DFT results

Compound & Symmetry & Theory & Remark & Result & experimental value \\
\hline
Ba-Mg-Zn compound BaMg$_5$Zn$_2$ & Immm & DFT-r2SCAN & - & total magnetic moment per atom 0.00 Bohr magnetons per atom & - \\
Mg$_3$MoO$_6$ (magnesium molybdenum oxide) & R3 & DFT-r2SCAN & - & heat of formation -2.64 eV per atom & - \\
film of Ni$_3$Se$_2$ (01-12) on PbBi$_2$S$_4$ (001) & - & r²SCAN+rVV10 & this method failed a lab check: work of separation & separation work 0.710 J/m² & - \\
film of Er (10-11) on zinc-blende BN (110) & - & r²SCAN+rVV10 & this method failed a lab check: work of separation & separation work 2.23 J/m² & - \\
film of RbGeI$_3$ (100) on Ga$_4$GeO$_8$ (001) & - & r²SCAN+rVV10 & - & separation work 0.447 J/m²; d$_{min}$ (film–substrate) 1.96 angstrom; interface dipole barrier 0.735 eV & - \\
YGa$_2$ (10-11)/K$_3$Bi (0001) interface, coincidence cell 2 & - & r²SCAN+rVV10 with HSE06 band edges & this method failed a lab check: a barrier's change between two metals on one substrate & barrier height Φ$_{Bn}$ -0.139 eV & - \\
Ca$_3$Ba on a-HfO$_2$ & - & DFT-r2SCAN & a learned potential made the glass; this method failed a lab check: effective work function on HfO₂ & WF_eff 3.29 eV & - \\
NaF (100)/Na$_2$PtO$_2$ (010) heterojunction & - & r²SCAN+rVV10 with HSE06 band edges & - & valence-band offset (NaF minus Na$_2$PtO$_2$) -4.74 eV; conduction-band offset (NaF minus Na$_2$PtO$_2$) 0.912 eV & - \\
I4/mcm Ba3SiO5(110) on P63mc ZnO(11-20) & - & r²SCAN+rVV10 with HSE06 band edges & - & valence-band offset (Ba$_3$SiO$_5$ minus ZnO) 0.412 eV; conduction-band offset (Ba$_3$SiO$_5$ minus ZnO) 2.83 eV & - \\
film of YMg (100) on InGaP$_2$ (100) [zincblende (110)] & - & r²SCAN+rVV10 & - & d$_{min}$ (film–substrate) 2.73 angstrom; interface dipole barrier -1.83 eV & - \\
P42/mnm TiO2(110) on R-3c TeO3(12-32) & - & r²SCAN+rVV10 with HSE06 band edges & - & valence-band offset (TiO$_2$ minus TeO$_3$) 0.224 eV; conduction-band offset (TiO$_2$ minus TeO$_3$) 0.452 eV & - \\
R-3m CaCN2(01-12) on I222 Ag2BaSnS4(100) & - & r²SCAN+rVV10 & - & separation work 0.337 J/m²; d$_{min}$ (film–substrate) 2.80 angstrom; interface dipole barrier -0.415 eV & - \\
PbTe (100)/CaS (100) heterojunction & - & r²SCAN+rVV10 with HSE06 band edges & - & valence-band offset (PbTe minus CaS) 1.13 eV; conduction-band offset (PbTe minus CaS) -1.88 eV & - \\
film of TiB$_2$ (0001) on Ru (0001), coincidence cell 2 & - & r²SCAN+rVV10 & - & separation work 5.79 J/m²; d$_{min}$ (film–substrate) 2.40 angstrom; work function difference (TiB$_2$ minus Ru) -0.279 eV & - \\
rock salt-structured NaF (001)/Pd (001) interface & - & r²SCAN+rVV10 with HSE06 band edges & - & barrier height Φ$_{Bn}$ 4.57 eV & - \\
film of Zn (0001) on Sb$_2$AsS$_2$ (20-1) & - & r²SCAN+rVV10 & this method failed a lab check: work of separation & separation work 0.587 J/m² & - \\
Ta (110)/DyCl$_3$ (010) interface, coincidence cell 2 & - & r²SCAN+rVV10 with HSE06 band edges & this method failed a lab check: a barrier's change between two metals on one substrate; 4f levels left out & barrier height Φ$_{Bn}$ 0.237 eV; barrier height Φ$_{Bp}$ 4.55 eV & - \\
Ir(111) on TiO2-ended SrTiO3(001) (cubic perovskite structure) & - & r²SCAN+rVV10 with HSE06 band edges & - & barrier height Φ$_{Bn}$ 0.516 eV & - \\
film of PbF$_2$ (111) on GaAs (111)B, coincidence cell 2 & - & r²SCAN+rVV10 & - & separation work 0.463 J/m²; d$_{min}$ (film–substrate) 1.91 angstrom; interface dipole barrier -0.658 eV & - \\
ScTiAs (scandium titanium arsenide) & P4/nmm & DFT-r2SCAN & - & atomic volume 17.9 Å³ per atom & - \\
HfO$_2$ (101) (tetragonal zirconia type)/CuZn (110) interface & - & r²SCAN+rVV10 with HSE06 band edges & - & barrier height Φ$_{Bn}$ 2.29 eV & - \\
TaV$_2$C (tantalum vanadium carbide) & Cmcm & DFT-r2SCAN & - & energy released on reaction with solid magnesium 0.00 eV per Mg atom; weight gain in the first step of magnesium uptake 0.0 % & - \\
Im-3m Li(110) on Fddd BaAu2P4(011) & - & r²SCAN+rVV10 & - & d$_{min}$ (film–substrate) 2.37 angstrom; interface dipole barrier -1.08 eV & - \\
YThN$_2$ (yttrium thorium nitride) & P4/mmm & DFT-r2SCAN & - & total magnetic moment per atom 0.00 Bohr magnetons per atom & - \\
P21/c Ba2TiO4(10-1) on Fm-3m Na2O(110) & - & r²SCAN+rVV10 & - & separation work 0.908 J/m²; d$_{min}$ (film–substrate) 2.22 angstrom; interface dipole barrier 0.638 eV & - \\
I41/amd Sn(110) on I4/mcm Hf2Si(101) & - & r²SCAN+rVV10 & - & separation work 2.67 J/m²; d$_{min}$ (film–substrate) 2.71 angstrom; work function difference (Sn minus Hf$_2$Si) 1.04 eV & - \\
film of ZrTe$_2$ (0001) on CaZn$_2$As$_2$ (0001) & - & r²SCAN+rVV10 & - & d$_{min}$ (film–substrate) 2.77 angstrom; interface dipole barrier 0.384 eV & - \\
film of LiF (100) on BaSnO$_3$ (100) & - & r²SCAN+rVV10 & - & separation work 1.34 J/m²; d$_{min}$ (film–substrate) 2.11 angstrom; interface dipole barrier -0.301 eV & - \\
Pbcn Rh2S3(001) on Fd-3m ZnCr2O4(110), fit 2 & - & r²SCAN+rVV10 & - & separation work 1.78 J/m²; d$_{min}$ (film–substrate) 2.07 angstrom; interface dipole barrier 0.489 eV & - \\
wolframite-structured InTaO$_4$ (010)/Ag (001) interface & - & r²SCAN+rVV10 with HSE06 band edges & - & barrier height Φ$_{Bn}$ 2.09 eV & - \\
film of Sn (110) on LiPd (10-11) & - & r²SCAN+rVV10 & - & separation work 1.88 J/m²; d$_{min}$ (film–substrate) 2.61 angstrom; work function difference (Sn minus LiPd) 0.859 eV & - \\
hexagonal MoS$_2$ (0001)/hexagonal MoTe$_2$ (0001) heterojunction, coincidence cell 2 & - & r²SCAN+rVV10 with HSE06 band edges & - & valence-band offset (MoS$_2$ minus MoTe$_2$) -0.399 eV; conduction-band offset (MoS$_2$ minus MoTe$_2$) -0.162 eV & the interface of MoTe2 with MoS2: valence band offset = 0.9 eV (in size, atomically thin van der Waals heterostructure, XPS and UV-Vis absorption), conduction band offset = 0.46 eV (in size, atomically thin van der Waals heterostructure, XPS and UV-Vis absorption) \\